DFT results

Task: estimate the DFT-PBEsol result for ZrSiC2 (P6_3mc).
Answer: single-crystal elastic constant C13 124.9 GPa, single-crystal elastic constant C33 251.5 GPa, single-crystal elastic constant C44 16.65 GPa and Hill-averaged Poisson ratio 0.381